Calculated properties

Within PBE, Ca2 O6 Ru1 Ti1 [P4/mmm] (at the lattice parameters of Sr2TiRuO6) (remark: doubtful) is found to have a largest single-site spin moment (m_max) of 0.494 Bohr magnetons.